Computed values

r2SCAN+rVV10 on rev-vdW-DF2 geometries predicts that an ordered monolayer of the carboxylic acid C7H6O2 (R-COOH → RCOO* + ½ H2, R = phenyl) on bare Ir(111) (4.49 molecules per nm², 2 per cell) (remark: not checked against measurements) has a substrate work function before coating of 5.64 eV.